DFT results

Calculations on MgSnP2O8 (C2/m, no. 12) (+0.5% biaxial strain in the (010) plane) with DFT (PBEsol) yield a calculated band gap Eg of 2.9 eV.

Calculations on C5H10CdN4O4S2 (P212121, no. 19) (at 2 GPa) with DSH yield a calculated band gap Eg of 6.8 eV.

Calculations on Zr2CoNi3Ge3 (Amm2) (+1% biaxial strain in the (001) plane) with HSE06 hybrid DFT yield a calculated band gap Eg of 0.0 eV.

With HISS, we obtain for UCuSb2 (P4/nmm) a calculated band gap Eg of 0.0 eV.